First-principles data

[r2SCAN] HfO2 (Pca21), vacancy of Hf next to interstitial H, charge -1, C1 symmetry, atom: the defect's H, with 1 O as neighbours: H...O separation to the closest acceptor toward which the O-H bond is directed = 2.04 angstrom, R(O···O) to the nearest acceptor faced by the O–H group = 2.83 angstrom, angle at H between the donor O and the nearest acceptor (O) that the O-H group faces = 136 degrees